DFT results

formula; space group; method; shear modulus [GPa]; tensile modulus [GPa]; Poisson's ratio; theoretical density [g/cm^3]; incompressibility K [GPa]; A^U; expt.
MgZrNiCu; F-43m; DFT (r2SCAN); 46.9; 124; 0.33; 6.37; 119; 0.15; -
In2AlCrSe6; C2/c, monoclinic; DFT (r2SCAN); 26.6; 69.4; 0.30; 5.33; 58.4; 0.95; -
Ba2Lu2O5; Ima2, orthorhombic; DFT (r2SCAN); 47.4; 122; 0.29; 7.31; 97.8; 0.07; -
CaMnRhP2; I-4m2, tetragonal; DFT (r2SCAN); 66.1; 164; 0.24; 5.44; 107; 0.10; -
Y8GaSb3Te4; R-3m, rhombohedral; r²SCAN+rVV10; 39.4; 97.9; 0.24; 5.92; 63.5; 1.0; -
Mn3B4; Immm, orthorhombic; DFT (r2SCAN); 183; 439; 0.20; 6.07; 240; 0.13; density 5.98 g/cm³ (orthorhombic, theoretical density)
NaBiMnCl6; P-31c, trigonal; r²SCAN+U+rVV10; 11.1; 29.1; 0.31; 3.55; 24.6; 0.22; -
CeIrSi; P213, cubic; DFT (r2SCAN); 17.9; 50.9; 0.43; 9.38; 113; 0.87; -
La4PtAg2In; R-3m, rhombohedral; DFT (r2SCAN); 13.2; 37.0; 0.40; 8.16; 62.0; 2.1; -
NbI3; C2/m; r²SCAN+rVV10; 10.0; 24.2; 0.21; 5.41; 13.4; 0.29; -
Y4SbP2; Cmcm, orthorhombic; r²SCAN+rVV10; 42.8; 109; 0.27; 4.97; 77.9; 0.42; -
ZnInAlS4; I-4; DFT (r2SCAN); 26.1; 65.7; 0.26; 3.55; 45.4; 1.2; -
PdTi5S10; P-1; DFT (r2SCAN); 32.7; 82.2; 0.26; 3.68; 52.5; 2.2; -
Fe4Ni2GeSi; P-4m2, tetragonal; DFT (r2SCAN); 84.9; 223; 0.31; 8.01; 198; 1.6; -
Co2Ta9S6; P-62m, hexagonal; DFT (r2SCAN); 60.0; 157; 0.31; 10.6; 138; 0.20; -
K3In(IO3)6; P-1; DFT (r2SCAN); 21.3; 51.8; 0.21; 4.54; 29.6; 0.33; -
CoCuSn4; P4/mmm, tetragonal; DFT (r2SCAN); 35.7; 93.0; 0.30; 8.00; 78.5; 0.19; -
MgInVO4; P4122, tetragonal; r²SCAN+U; 61.0; 164; 0.34; 5.23; 171; 1.1; -
Sr2Mg3Si4; C2/m, monoclinic; DFT (r2SCAN); 39.8; 96.4; 0.21; 2.93; 55.6; 0.06; -
Hf2Ta2Pd; I4/mmm; DFT (r2SCAN); 63.1; 168; 0.33; 14.7; 163; 0.14; -
C2H14N6O6P2Zn; Fdd2, orthorhombic; r²SCAN+rVV10; 10.1; 27.4; 0.35; 1.86; 29.8; 1.3; -
ErCoC; P42/mmc, tetragonal; DFT (r2SCAN); 69.9; 180; 0.29; 8.94; 140; 1.4; -
ZnMnSiO5; P-1, triclinic; r²SCAN+U; 63.9; 166; 0.30; 4.60; 117; 3.6; -
Zr4PdSi; P4/mcc, tetragonal; DFT (r2SCAN); 52.6; 139; 0.32; 6.97; 130; 0.22; -